First-principles data

Q: What does r²SCAN give for La3Mg2Zn7 (#166)?
A: The NN Zn–Zn separation is 2.75 angstrom, the dNN(Mg–Zn) is 2.78 angstrom, the dNN(La–Zn) is 3.22 angstrom and the dNN(La–Mg) is 3.28 angstrom.

Q: What does r2SCAN+U give for Na2Co2MnO6 (#12)?
A: The effective electron mass at 19° to the a* axis is 1.9 m_0, the me* along b is 3.1 m_0 and the effective mass of electrons at an angle of 19° to the crystallographic c axis is 3.3 m_0.

Task: estimate the r²SCAN result for Sc4CSe3 (#139).
Answer: dNN(Sc–C) 2.18 angstrom and dNN(Sc–Se) 2.64 angstrom

Task: estimate the r2SCAN+U result for Li2VBr4 (Cmmm).
Answer: c-axis hole effective mass 4.6 m_0, hole mass along the a-axis 8.7 m_0 and mh* along b 16 m_0

Q: What does HSE06 give for CsRb2PtO4 (#71)?
A: The calculated smallest valence-to-conduction band separation at the same k-point is 2.22 eV.

Task: estimate the HSE06 result for LiAc2MnO6 (Fm-3m).
Answer: maximum absolute local magnetic moment on Mn (atomic-sphere integration) 2.66 μB and maximum absolute local magnetic moment on O (atomic-sphere integration) 0.18 μB

Q: What does r2SCAN+rVV10 give for KLi2AcBi2 (P-3m1)?
A: The number of electrons in occupied 3p states per K atom is 6.0, the VBM-referenced center of mass of the occupied K 3p partial DOS is -14.60 eV, the number of electrons in occupied 6d states per Ac atom is 2.0, the number of electrons in occupied 5f states per Ac atom is 0.4, the VBM-referenced center of mass of the occupied Ac 5f partial DOS is -2.01 eV and the number of electrons in occupied 6s states per Bi atom is 1.6.

Task: estimate the r²SCAN result for Sr2Ca6IrPt (Fm-3m).
Answer: Vzz(Pt) 0.00 ×10²¹ V/m²